Within r²SCAN, a Ga atom (bonded to 4 O; 3.66 Å from the defect) at interstitial H (charge -1; as a hydroxyl; nearest metals Zn at 2.4 Å, Ga at 2.6 Å, Zn at 2.6 Å, Ga at 2.7 Å and Zn at 2.8 Å) in In-Ga-Zn oxide (amorphous, 1:1:4 metal atomic ratio) (remark: such values missed their lab check; a learned potential made the glass; the structure isn't a minimum in HSE06; it may ionize in a larger cell; metals trap two of the electrons, and in HSE06 such forms are almost never as stable as charge +1; includes a lasting rearrangement of the glass) is found to have a quadrupole interaction constant C_Q of the ⁷¹Ga nucleus of 9.9 MHz and a quadrupolar asymmetry of 0.42.

A Ga atom (bonded to 4 O; 3.43 Å from the defect) at interstitial H (charge -1; as a hydroxyl; nearest metals Ga at 2.3 Å, Zn at 2.6 Å, Ga at 2.6 Å, In at 2.8 Å and Zn at 2.9 Å) in amorphous In-Ga-Zn oxide (In:Ga:Zn = 1:4:1) was studied in HSE06 on r2SCAN geometries (remark: such values missed their lab check; a learned potential made the glass; metals trap two of the electrons, and in HSE06 such forms are almost never as stable as charge +1; includes a lasting rearrangement of the glass), where its quadrupole interaction constant C_Q of the ⁷¹Ga nucleus equals -13.7 MHz.